Calculated properties

Al substituting for Se in free-standing monolayer 2H-WSe2 was studied in HSE06 (remark: such sites, shapes and spins missed their lab check), where its d(Al–W) to the nearest neighbour at q = +1 equals 3.24 Å, its Bader net charge on aluminum in charge state +1 equals 0.58 e, its net magnetic moment from spin at q = 0 equals 3 μ_B, its d(Al–W) to the nearest neighbour at q = 0 equals 2.73 Å, its Bader net charge on aluminum in charge state 0 equals 0.89 e and its net magnetic moment from spin at q = -1 equals 0.0 μ_B.